DFT results

Ga6ScHf2La3 in Cmmm, #65 / r²SCAN / mean distance from Hf to its 8 nearest neighbours 2.883 Å
Mg3HfZr2Ni6 in Immm / r²SCAN / mean distance from Hf to its 8 nearest neighbours 2.666 Å
Ru6Zr2HfSc3 in Immm, #71 / r²SCAN / mean distance from Hf to its 8 nearest neighbours 2.783 Å